Q: What does PET-OMat-S (machine-learned potential) give for a neutral vacancy on the Si sublattice in CuSr$_2$Si (No. 160) (relative to the pure elements, supercell of 28 atoms)?
A: The formation energy is 1.61 eV.

Q: What does GGA-PBEsol give for a neutral native Sb interstitial in ZnYSbO (No. 129) (relative to the pure elements, supercell of 32 atoms)?
A: The formation energy is 2.73 eV.

Q: What does HSE give for a neutral vacancy on the Sn sublattice in Sn$_3$La$_4$ (No. 220) (Sn-rich environment, 28 atoms per supercell) (remark: doubtful: it includes the strain energy of another functional's geometry)?
A: The formation energy is 3.18 eV.

Task: estimate the PET-OMat-S (machine-learned potential) result for a neutral vacancy on the Se sublattice (site 2 of 3) in SnPb$_5$Se$_6$ (No. 164) (relative to the pure elements, supercell of 36 atoms).
Answer: formation energy 2.14 eV

Task: estimate the SCAN result for neutral Rh on the Au site (next to 5 Au and 5 Hf) in Au$_3$RhHf$_2$ (No. 99) (relative to the pure elements, supercell of 24 atoms) (remark: doubtful: it includes the strain energy of another functional's geometry).
Answer: formation energy -0.39 eV

Task: estimate the HSE06+D3(BJ) result for the neutral Ar interstitial in VNbI$_6$ (No. 162) (relative to the pure elements, supercell of 24 atoms) (remark: doubtful: it includes the strain energy of another functional's geometry).
Answer: formation energy 1.51 eV

Q: What does r2SCAN-L give for the neutral H interstitial in Pt$_2$B (No. 70) (B-rich environment, 24 atoms per supercell) (remark: doubtful: it includes the strain energy of another functional's geometry)?
A: The formation energy is 0.62 eV.

Q: What does GGA-PBEsol give for a neutral Ti vacancy (site 1 of 2) in BaSr2Ti3O9 (P-3m1) (30-atom cell, from the pure elements)?
A: The formation energy is 15.29 eV.

Q: What does PET-OMat-S (machine-learned potential) give for neutral Pd on the Rh site (site 2 of 2) in Al$_5$PdRh$_4$ (No. 123) (relative to the pure elements, supercell of 40 atoms)?
A: The formation energy is 0.60 eV.

Q: What does MACE-MPA-0 (machine-learned potential) give for a neutral native O interstitial in TiLaO$_3$ (No. 167) (relative to the pure elements, supercell of 30 atoms)?
A: The formation energy is -2.45 eV.

Task: estimate the r²SCAN result for a neutral N interstitial in Ta2Nb2VN5 (P-6m2) (40-atom cell, from the pure elements).
Answer: formation energy 4.13 eV

Task: estimate the r²SCAN result for a neutral vacancy on the O sublattice (next to 2 Be) in BeCs$_2$O$_2$ (No. 12) (relative to the pure elements, supercell of 30 atoms).
Answer: formation energy 6.08 eV

Task: estimate the PET-OMat-S (machine-learned potential) result for the neutral B interstitial in Co$_2$Ge (No. 129) (Co-rich environment, 24 atoms per supercell).
Answer: formation energy 0.42 eV

Q: What does rVV10 give for neutral S on the Pt site in PtSTe (No. 12) (relative to the pure elements, supercell of 36 atoms)?
A: The formation energy is 1.69 eV.

Q: What does MACE-MPA-0 (machine-learned potential) give for a neutral vacancy on the Cu sublattice in Cu$_3$Pd (No. 194) (Pd-rich environment, 24 atoms per supercell)?
A: The formation energy is 0.99 eV.

Q: What does r²SCAN give for neutral Fe on the Ga site in Sn$_2$Ga$_3$FeSc$_3$ (No. 189) (relative to the pure elements, supercell of 27 atoms) (remark: doubtful)?
A: The formation energy is 0.58 eV.

Task: estimate the HSE result for the neutral H interstitial in Cu$_2$BaGeS$_4$ (No. 152) (relative to the pure elements, supercell of 24 atoms) (remark: doubtful: it includes the strain energy of another functional's geometry).
Answer: formation energy 1.52 eV

Task: estimate the GGA-PBEsol result for a neutral Te-on-In antisite (site 2 of 2) in In3Ga2Te5 (C2/m) (30-atom cell, from the pure elements).
Answer: formation energy 0.83 eV

Q: What does r2SCAN+D3(BJ)-ATM give for a neutral vacancy on the Sr sublattice (site 1 of 2) in Ti$_2$TaSr$_3$O$_9$ (No. 164) (relative to the pure elements, supercell of 30 atoms)?
A: The formation energy is 4.06 eV.

Q: What does PET-OMAD-S (machine-learned potential) give for a neutral Ga-on-Sn antisite (site 2 of 3) in Sr2Mg3GaSn4 (P-4m2) (30-atom cell, from the pure elements)?
A: The formation energy is 0.20 eV.

Task: estimate the r2SCAN+D3(BJ) result for neutral S on the Se site (site 4 of 7) in Pt$_2$Ti$_2$SSe$_7$ (No. 156) (relative to the pure elements, supercell of 36 atoms).
Answer: formation energy -0.14 eV

Task: estimate the r²SCAN result for a neutral vacancy on the S sublattice (next to 2 La and 4 Tl) in Tl$_5$LaS$_4$ (No. 2) (relative to the pure elements, supercell of 30 atoms).
Answer: formation energy 3.32 eV

Task: estimate the GGA-PBEsol result for a neutral Ir vacancy in RuIr3Co3 (P63/m) (28-atom cell, from the pure elements).
Answer: formation energy 2.01 eV

Task: estimate the optB88-vdW result for a neutral vacancy on the C sublattice in VTiCSi (No. 25) (relative to the pure elements, supercell of 32 atoms) (remark: doubtful: it includes the strain energy of another functional's geometry).
Answer: formation energy 1.33 eV